Calculated properties

Task: estimate the RPBE on rescaled r²SCAN geometries result for an unsupported 1.93-nm-thick nanosheet with (0001) faces, made of Al₃Ir [#194] (15-atomic-layer slab, Al-terminated on both sides, unrelaxed spacing of 1.32 Å to the subsurface Al/Ir layer, T = 300 K, transport along [11̄00]) (remark: not checked against measurements).
Answer: ballistic conductance divided by width (G_b/W) 8.58 G₀/nm, area-normalized ballistic conductance 0.339 ×10¹⁵ S/m², per-area ballistic conductance ratio (G/A)/(G/A)_bulk 1.33, σ/σ_bulk in the constant relaxation time approximation with τ = τ_bulk 1.39 and majority-spin ballistic conductance fraction G_maj/(G_maj + G_min) 62 %

Task: estimate the PBEsol on rescaled r²SCAN geometries result for an unsupported 1.91-nm-thick nanosheet with (001) faces, made of RhSi [#62] (slab of 24 atomic planes cleaved to leave Si 0.93 Å above the underlying Rh plane on each face, conduction along [100] at 300 K) (remark: not checked against measurements).
Answer: width-normalised ballistic conductance for a chemical potential shift of -0.2 eV 3.82 G₀/nm, width-normalised ballistic conductance for a chemical potential shift of -0.1 eV 2.46 G₀/nm, width-normalised ballistic conductance for a chemical potential shift of +0.1 eV 3.73 G₀/nm and width-normalised ballistic conductance for a chemical potential shift of +0.2 eV 4.76 G₀/nm

Q: What does PBEsol + non-self-consistent spin-orbit coupling on rescaled r²SCAN geometries give for an unsupported 0.42-nm-thick nanosheet with (110) faces, made of AuAl₂ [#225] (2 atomic layers thick, [11̄0] transport direction, T = 300 K) (remark: not checked against measurements)?
A: The width-normalised ballistic conductance for a chemical potential shift of -0.2 eV is 3.59 G₀/nm, the width-normalised ballistic conductance for a chemical potential shift of -0.1 eV is 3.41 G₀/nm, the width-normalised ballistic conductance for a chemical potential shift of +0.1 eV is 3.06 G₀/nm and the width-normalised ballistic conductance for a chemical potential shift of +0.2 eV is 3.61 G₀/nm.

Q: What does RPBE on rescaled r²SCAN geometries give for a free-standing 0.41 nm thick (112) film of Pt2Si [I4/mmm] (2 atomic layers, 300 K, current along [1-10]) (remark: not checked against measurements)?
A: The ballistic conductance divided by width (G_b/W) is 3.45 G₀/nm, the area-normalized ballistic conductance is 0.648 ×10¹⁵ S/m², the per-area ballistic conductance ratio (G/A)/(G/A)_bulk is 1.22 and the σ/σ_bulk in the constant relaxation time approximation with τ = τ_bulk is 0.713.

Task: estimate the PBEsol + non-self-consistent spin-orbit coupling on rescaled r²SCAN geometries result for an unsupported 1.48-nm-thick nanosheet with (112̄0) faces, made of Pd₂Al₃ [#164] (7 atomic layers thick, [0001] transport direction, T = 300 K) (remark: not checked against measurements).
Answer: ballistic conductance divided by width (G_b/W) 9.71 G₀/nm, area-normalized ballistic conductance 0.511 ×10¹⁵ S/m², per-area ballistic conductance ratio (G/A)/(G/A)_bulk 1.14 and σ/σ_bulk in the constant relaxation time approximation with τ = τ_bulk 0.876

Task: estimate the RPBE on rescaled r²SCAN geometries result for an unsupported 1.96-nm-thick nanosheet with (111) faces, made of Al₂Sc [#227] (slab of 17 atomic planes cleaved to leave Al 1.64 Å above the underlying Sc plane on each face, conduction along [101̄] at 300 K) (remark: not checked against measurements).
Answer: ballistic conductance divided by width (G_b/W) 10.6 G₀/nm, area-normalized ballistic conductance 0.413 ×10¹⁵ S/m², per-area ballistic conductance ratio (G/A)/(G/A)_bulk 0.775 and σ/σ_bulk in the constant relaxation time approximation with τ = τ_bulk 0.650

Task: estimate the RPBE on rescaled r²SCAN geometries result for a free-standing 0.87 nm thick (111) film of TiSi2 [Fddd] (with a the shortest axis and c the longest, 14 atomic layers, both faces Si-terminated and cut 0.28 Å above the next Si layer, with 4.4 F atoms/nm² adsorbed in an ordered layer on the top face, 300 K, current along [10-1]) (remark: not checked against measurements).
Answer: width-normalised ballistic conductance for a chemical potential shift of -0.2 eV 3.80 G₀/nm, width-normalised ballistic conductance for a chemical potential shift of -0.1 eV 3.88 G₀/nm, width-normalised ballistic conductance for a chemical potential shift of +0.1 eV 3.75 G₀/nm and width-normalised ballistic conductance for a chemical potential shift of +0.2 eV 3.48 G₀/nm

Task: estimate the PBEsol on rescaled r²SCAN geometries result for an unsupported 1.13-nm-thick nanosheet with (110) faces, made of CoSi₂ [#225] (thickness: 6 atomic layers, top-side adsorbate: ordered Cl at 5 atoms/nm², temperature: 300 K, transport direction: [001]) (remark: not checked against measurements).
Answer: ballistic conductance divided by width (G_b/W) 4.96 G₀/nm, area-normalized ballistic conductance 0.341 ×10¹⁵ S/m², per-area ballistic conductance ratio (G/A)/(G/A)_bulk 0.423, σ/σ_bulk in the constant relaxation time approximation with τ = τ_bulk 0.190 and ballistic conductance ratio G/G_clean (same crystallographic direction) 0.891

Q: What does RPBE on rescaled r²SCAN geometries give for a free-standing 4.94 nm thick (110) film of W [Im-3m] (22 atomic layers, 300 K, current along [001]) (remark: not checked against measurements)?
A: The width-normalised ballistic conductance for a chemical potential shift of -0.2 eV is 56.9 G₀/nm, the width-normalised ballistic conductance for a chemical potential shift of -0.1 eV is 56.7 G₀/nm, the width-normalised ballistic conductance for a chemical potential shift of +0.1 eV is 65.7 G₀/nm and the width-normalised ballistic conductance for a chemical potential shift of +0.2 eV is 72.0 G₀/nm.

Q: What does RPBE on rescaled r²SCAN geometries give for a free-standing 0.43 nm thick (111) film of OsAl [Pm-3m] (5 atomic layers, both faces Al-terminated, 300 K, current along [1-21]) (remark: not checked against measurements; functionals differ widely on its moments)?
A: The ballistic conductance divided by width (G_b/W) is 5.79 G₀/nm, the area-normalized ballistic conductance is 1.02 ×10¹⁵ S/m², the per-area ballistic conductance ratio (G/A)/(G/A)_bulk is 0.764 and the σ/σ_bulk in the constant relaxation time approximation with τ = τ_bulk is 0.489.

Q: What does PBEsol + non-self-consistent spin-orbit coupling on rescaled r²SCAN geometries give for a free-standing 3.22 nm thick (010) film of ZrSi2 [Cmcm] (21 atomic layers, both faces Si-terminated and cut 2.14 Å above the next Zr layer, 300 K, current along [001]) (remark: not checked against measurements)?
A: The width-normalised ballistic conductance for a chemical potential shift of -0.2 eV is 17.4 G₀/nm, the width-normalised ballistic conductance for a chemical potential shift of -0.1 eV is 17.1 G₀/nm, the width-normalised ballistic conductance for a chemical potential shift of +0.1 eV is 16.0 G₀/nm and the width-normalised ballistic conductance for a chemical potential shift of +0.2 eV is 15.3 G₀/nm.

Task: estimate the PBEsol + non-self-consistent spin-orbit coupling on rescaled r²SCAN geometries result for a free-standing 1.32 nm thick (0001) film of NbSi2 [P6222] (6 atomic layers, 300 K, current along [11-20]) (remark: not checked against measurements).
Answer: width-normalised ballistic conductance for a chemical potential shift of -0.2 eV 7.94 G₀/nm, width-normalised ballistic conductance for a chemical potential shift of -0.1 eV 8.30 G₀/nm, width-normalised ballistic conductance for a chemical potential shift of +0.1 eV 7.67 G₀/nm and width-normalised ballistic conductance for a chemical potential shift of +0.2 eV 7.99 G₀/nm

Task: estimate the RPBE on rescaled r²SCAN geometries result for an unsupported 0.98-nm-thick nanosheet with (100) faces, made of Nb₃Al [#223] (transport at 300 K along the in-plane <100> axis of higher resistivity, slab of 7 atomic layers ending in Al/Nb planes on both sides) (remark: not checked against measurements; functionals differ widely on its moments).
Answer: ballistic conductance divided by width (G_b/W) 5.51 G₀/nm, area-normalized ballistic conductance 0.434 ×10¹⁵ S/m², per-area ballistic conductance ratio (G/A)/(G/A)_bulk 0.452, σ/σ_bulk in the constant relaxation time approximation with τ = τ_bulk 0.305 and majority-spin ballistic conductance fraction G_maj/(G_maj + G_min) 51 %

Q: What does PBEsol + non-self-consistent spin-orbit coupling on rescaled r²SCAN geometries give for an unsupported 0.73-nm-thick nanosheet with (100) faces, made of PtAl [#198] (6-atomic-layer slab, both sides Al/Pt-terminated and cleaved 0.92 Å above the next Al/Pt plane, top side covered by an ordered N overlayer (4.2 atoms nm⁻²), at 300 K, current parallel to the less conductive in-plane <100> axis) (remark: not checked against measurements)?
A: The width-normalised ballistic conductance for a chemical potential shift of -0.2 eV is 2.61 G₀/nm, the width-normalised ballistic conductance for a chemical potential shift of -0.1 eV is 2.45 G₀/nm, the width-normalised ballistic conductance for a chemical potential shift of +0.1 eV is 3.18 G₀/nm and the width-normalised ballistic conductance for a chemical potential shift of +0.2 eV is 2.47 G₀/nm.

Q: What does PBEsol on rescaled r²SCAN geometries give for an unsupported 2.97-nm-thick nanosheet with (112) faces, made of Al₃Ti [#139] (D0₂₂ structure, 13 atomic layers, 300 K, current along [111̄]) (remark: not checked against measurements; functionals differ widely on its moments)?
A: The ballistic conductance divided by width (G_b/W) is 13.9 G₀/nm, the area-normalized ballistic conductance is 0.363 ×10¹⁵ S/m², the per-area ballistic conductance ratio (G/A)/(G/A)_bulk is 0.706 and the σ/σ_bulk in the constant relaxation time approximation with τ = τ_bulk is 0.467.

Q: What does r²SCAN give for an unsupported 0.39-nm-thick nanosheet with (010) faces, made of Cu₃Al [#59] (3-layer slab with symmetric mixed Al/Cu termination, a shorter than b, T = 300 K, transport along [100]) (remark: not checked against measurements)?
A: The ballistic conductance divided by width (G_b/W) is 6.30 G₀/nm, the area-normalized ballistic conductance is 1.27 ×10¹⁵ S/m², the per-area ballistic conductance ratio (G/A)/(G/A)_bulk is 1.21 and the σ/σ_bulk in the constant relaxation time approximation with τ = τ_bulk is 1.03.